DFT results

compound  space group  system  functional  remark  result
orthorhombic TiCuKTe₃  C222₁  -  an independent-particle absorption spectrum (r2SCAN, shifted to HSE06's gap)  by direct transitions alone, 0.24 eV above the indirect gap  photon energy at which absorption reaches 1 per μm 1.60 eV
monoclinic WBaO₂F₄  Cm  gap: HSE06, wavelength: 589, thickness: 500  r2SCAN with independent particles and HSE06's gap, where absorption reaches 1 per μm  by direct transitions alone, 0.19 eV above the indirect gap  photon energy at which absorption reaches 1 per μm 5.90 eV
Na2SnO2  Pbca  -  r2SCAN+rVV10 with independent particles and HSE06's gap, where absorption reaches 1 per μm  by direct transitions alone, 0.33 eV above the indirect gap  photon energy at which absorption reaches 1 per μm 3.08 eV
rhombohedral In₃ScBr₆  R3̄  gap: HSE06, wavelength: 589, thickness: 500  r2SCAN with independent particles and HSE06's gap, where absorption reaches 1 per μm  by direct transitions alone, 0.31 eV above the indirect gap  photon energy at which absorption reaches 1 per μm 3.13 eV
rhombohedral Nb₂SnO₆  R3  -  r2SCAN with independent particles and HSE06's gap, where absorption reaches 1 per μm  by direct transitions alone, 0.04 eV above the indirect gap  photon energy at which absorption reaches 1 per μm 3.27 eV
ScInOBr2  Cmcm  -  r2SCAN+rVV10 with independent particles and HSE06's gap, where absorption reaches 1 per μm  by direct transitions alone, 0.19 eV above the indirect gap  photon energy at which absorption reaches 1 per μm 2.98 eV
Cs2AgScCl6  Fm-3m  -  r2SCAN+rVV10 with independent particles and HSE06's gap, where absorption reaches 1 per μm  -  photon energy at which absorption reaches 1 per μm 4.91 eV
monoclinic Ga₃Cu₂Se₄Br₃  Pm  gap: HSE06, wavelength: 589, thickness: 500  r2SCAN+D4 with independent particles and HSE06's gap, where absorption reaches 1 per μm  -  photon energy at which absorption reaches 1 per μm 1.99 eV
rhombohedral SnSb₂Te₃I₂  R3̄m  -  r2SCAN+rVV10 with independent particles and HSE06's gap, where absorption reaches 1 per μm  by direct transitions alone, 0.15 eV above the indirect gap  photon energy at which absorption reaches 1 per μm 1.06 eV
rhombohedral KOCN  R3̄m  gap: HSE06, wavelength: 532, thickness: 500  r2SCAN with independent particles and HSE06's gap, where absorption reaches 1 per μm  0.93 eV above the gap  photon energy at which absorption reaches 1 per μm 6.62 eV
triclinic NbI₅Cl₆  P1̄  -  r2SCAN+rVV10 with independent particles and HSE06's gap, where absorption reaches 1 per μm  by direct transitions alone, 0.10 eV above the indirect gap  photon energy at which absorption reaches 1 per μm 2.03 eV
trigonal Al₉BAsN₉  P3m1  -  r2SCAN+rVV10 with independent particles and HSE06's gap, where absorption reaches 1 per μm  2.61 eV above the gap  photon energy at which absorption reaches 1 per μm 3.99 eV
orthorhombic CdLuCsTe₂Se  Cmcm  -  r2SCAN+rVV10 with independent particles and r2SCAN+rVV10's gap, where absorption reaches 1 per μm  -  photon energy at which absorption reaches 1 per μm 2.10 eV
LaTeCl  P4/nmm  -  an independent-particle absorption spectrum (r2SCAN+D4, shifted to HSE06's gap)  0.58 eV above the gap  photon energy at which absorption reaches 1 per μm 1.80 eV
tetragonal SnIn₂MgP₄  I4̄  gap: G0W0, wavelength: 589, thickness: 500  r2SCAN+rVV10 with independent particles and G0W0's gap, where absorption reaches 1 per μm  -  photon energy at which absorption reaches 1 per μm 1.77 eV
monoclinic WAlO₄  C2/m  -  r2SCAN+rVV10 with independent particles and HSE06's gap, where absorption reaches 1 per μm  by direct transitions alone, 0.09 eV above the indirect gap  photon energy at which absorption reaches 1 per μm 2.44 eV
2H-MoS2  P63/mmc  -  an independent-particle absorption spectrum (r2SCAN, shifted to HSE06's gap)  by direct transitions alone, 0.76 eV above the indirect gap  photon energy at which absorption reaches 1 per μm 2.18 eV
orthorhombic GeS₂  Pnma  gap: HSE06, wavelength: 589, thickness: 500  r2SCAN with independent particles and HSE06's gap, where absorption reaches 1 per μm  0.40 eV above the gap  photon energy at which absorption reaches 1 per μm 2.80 eV
monoclinic MoNbAgO₆  P2₁  -  r2SCAN with independent particles and HSE06's gap, where absorption reaches 1 per μm  by direct transitions alone, 0.15 eV above the indirect gap  photon energy at which absorption reaches 1 per μm 3.61 eV
rhombohedral Mg₂Li₄ON₂  R3m  -  r2SCAN+rVV10 with independent particles and HSE06's gap, where absorption reaches 1 per μm  -  photon energy at which absorption reaches 1 per μm 2.61 eV
trigonal Sr₇Ge₂Te₂S₇  P3m1  -  an independent-particle absorption spectrum (r2SCAN, shifted to HSE06's gap)  -  photon energy at which absorption reaches 1 per μm 1.09 eV; electronic permittivity by independent particles 10.34; long-wave birefringence by independent particles 0.207; long-wave refractive index by independent particles 3.22; spread of the onset of absorption between polarisations 0.44 eV; calculated height of the onset of absorption above the band gap 0.00 eV
trigonal Mo₄Zn₃S₈Cl₆  P312  -  r2SCAN+rVV10 with independent particles and HSE06's gap, where absorption reaches 1 per μm  -  photon energy at which absorption reaches 1 per μm 2.28 eV
hexagonal TiBaO₃  P6₃/mmc  -  r2SCAN with independent particles and HSE06's gap, where absorption reaches 1 per μm  0.34 eV above the gap  photon energy at which absorption reaches 1 per μm 3.66 eV
monoclinic Sn₂NaBr₅  P2₁/m  -  r2SCAN+rVV10 with independent particles and HSE06's gap, where absorption reaches 1 per μm  -  photon energy at which absorption reaches 1 per μm 3.12 eV